Within DFT-HSE06, Te4 Zr1 (space group P4/mcc, No. 124) (remark: doubtful: it includes the strain energy of another functional's geometry) is found to have an enthalpy of formation of -0.68 eV per atom.
Within DFT-r2SCAN, N1 Ti2 (space group P-3m1, No. 164) (in the Hf2N lattice) is found to have an average band velocity magnitude at E_F of 2.262 10⁵ m/s.
ZnAl2SnSb4 (space group I-42m) was studied in DFT-PBEsol, where its bulk elastic modulus equals 50 GPa.
Within r2SCAN+SOC, Cd2 La1 (space group Fd-3m, No. 227) is found to have an enthalpy of formation of -0.39 eV per atom.
Pt2 S5 Se1 Zr1 (space group Cm, No. 8) was studied in DFT-r2SCAN (remark: doubtful), where its electron band mass equals 0.70 m_e.
Within DFT (LDA), Ca1 F6 Ti1 (space group Fm-3m, No. 225) is found to have a static dielectric constant ε_0 of 6.2.
Mg9InGa2 (space group P4/mmm) was studied in SevenNet-0 (machine-learned potential) (remark: without LO-TO splitting), where its top zone-centre optical mode equals 223 1/cm.
Within DFT-r2SCAN, Ca4Pd4MgZn (space group C2/m) is found to have an average nearest-neighbor distance at the 4-coordinate Mg site of 2.658 angstrom.
Within LDA (VWN), Cu2CdSiSe4 (space group I-42m) is found to have a calculated bandgap of 0.21 eV.
ordered ScAl0.5In0.5O3 (space group P21/c, No. 14) was studied in DFT-PBEsol, where its mean atomic volume equals 10.5 Å^3/atom.
Within EV93, Cr5Al (space group P4/mmm) (remark: doubtful) is found to have a DOS near E_F (about ±0.2 eV) of 0.166 states/eV per atom, a spin polarization near E_F of -58.75 % and a highest spin magnetic moment among all atomic sites of 2.252 μ_B.
Cu1 Ga2 Ir2 Mn1 Ti2 (space group P-4m2, No. 115) was studied in DFT-r2SCAN, where its unit-cell parameter a equals 4.228 angstrom, its c lattice constant equals 6.095 angstrom, its volumetric mass density equals 11.25 g/cm3 and its mean distance to the closest neighbouring atom equals 2.589 angstrom.